crystal & symmetry & case & method & remark & surface energy [J/m²] & lab value \\
\hline
FeLiN & P6$_{3}$mc, No. 186 & (11$\bar{2}$0) slab, d$_{slab}$ = 4.4 Å & BLYP & doubtful: it includes the strain energy of another functional's geometry & 1.44 & - \\
AlAuMn$_{2}$ & Pmmm, No. 47 & (110) slab, d$_{slab}$ = 9.0 Å & PBEsol & - & 1.51 & - \\
fcc titanium & - & (110) slab, d$_{slab}$ = 18.6 Å & WC & - & 2.23 & Ti (phase not stated): mean surface energy 1.69 J/m² (at melting point) \\
ZnGeN2 & R3m & (11-20) surface, 8.0 Å film & MACE-MPA-0+D3(BJ) (machine-learned potential) & - & 1.43 & - \\